Computed values

GGA-PBEsol predicts that Mn2CoCuAl4 (Pmmm) has a density of states within about 0.4 eV of the Fermi energy of 0.525 states/eV per atom, a spin polarisation in the vicinity of the Fermi level of -23.34 % and a maximum local spin moment of 2.064 μB.